{"compound": "Pt₃NdSi", "space_group": "P4mm", "system": "interstitial H", "method": "DFT-r2SCAN", "remark": "4f moments left out", "binding energy of one added H atom [eV]": -0.19, "volume that one added H atom takes up [Å³]": 2.6, "change of the cell's net moment with one H atom added [μB]": 0.00}
{"compound": "ErAlB4", "space_group": "Pbam", "system": "interstitial H", "method": "DFT-r2SCAN", "remark": "4f moments left out", "binding energy of one added H atom [eV]": -1.41, "volume that one added H atom takes up [Å³]": 2.8, "change of the cell's net moment with one H atom added [μB]": 0.00}
{"compound": "Sr3GdAl8", "space_group": "R3m", "system": "interstitial H", "method": "DFT-r2SCAN", "binding energy of one added H atom [eV]": -0.02, "volume that one added H atom takes up [Å³]": 3.2, "change of the cell's net moment with one H atom added [μB]": 0.02}
{"compound": "Al₄BeB₂O₁₀", "space_group": "P1̄", "system": "interstitial H", "method": "DFT-r2SCAN", "binding energy of one added H atom [eV]": -3.90, "volume that one added H atom takes up [Å³]": 3.5, "change of the cell's net moment with one H atom added [μB]": 1}
{"compound": "Rh₃LaB₂", "space_group": "P6/mmm", "system": "interstitial H", "method": "DFT-r2SCAN", "binding energy of one added H atom [eV]": -0.55, "volume that one added H atom takes up [Å³]": 3.6, "change of the cell's net moment with one H atom added [μB]": 0.00}
{"compound": "NbTaC₂", "space_group": "R3̄m", "system": "interstitial H", "method": "DFT-r2SCAN", "binding energy of one added H atom [eV]": -1.72, "volume that one added H atom takes up [Å³]": 3.9, "change of the cell's net moment with one H atom added [μB]": 0.00}
{"compound": "ZrIr3B4", "space_group": "P63/m", "system": "interstitial H", "method": "DFT-PBEsol", "binding energy of one added H atom [eV]": -1.36, "volume that one added H atom takes up [Å³]": 3.4, "change of the cell's net moment with one H atom added [μB]": 0.00}
{"compound": "GaPtZr", "space_group": "Pnma", "system": "interstitial H", "method": "DFT-r2SCAN", "binding energy of one added H atom [eV]": 0.08, "volume that one added H atom takes up [Å³]": 1.9, "change of the cell's net moment with one H atom added [μB]": 0.00}
{"compound": "Ga₃OsLu", "space_group": "Pm3̄m", "system": "interstitial H", "method": "DFT-r2SCAN", "binding energy of one added H atom [eV]": -0.38, "volume that one added H atom takes up [Å³]": 4.0, "change of the cell's net moment with one H atom added [μB]": 0.00}
{"compound": "Ga₅CoGd", "space_group": "P4/mmm", "system": "interstitial H", "method": "DFT-r2SCAN", "binding energy of one added H atom [eV]": -0.56, "volume that one added H atom takes up [Å³]": 3.4, "change of the cell's net moment with one H atom added [μB]": 0.04}
{"compound": "Cu₂Yb", "space_group": "P6₃/mmc", "system": "interstitial H", "method": "DFT-r2SCAN", "binding energy of one added H atom [eV]": 0.08, "volume that one added H atom takes up [Å³]": 4.8, "change of the cell's net moment with one H atom added [μB]": 0.00}
{"compound": "LaNi2", "space_group": "P6/mmm", "system": "interstitial H", "method": "DFT-r2SCAN", "binding energy of one added H atom [eV]": 0.24, "volume that one added H atom takes up [Å³]": 1.3, "change of the cell's net moment with one H atom added [μB]": 0.00}